Within r²SCAN, a neutral missing cobalt atom (v_Co) in Co1 Fe3 (space group I4/mmm, #139) (32 atoms/cell) is found to have a mean radial displacement of the defect's first coordination shell (positive outward) of -0.070 Å and a max. displacement of host atoms of 0.072 Å.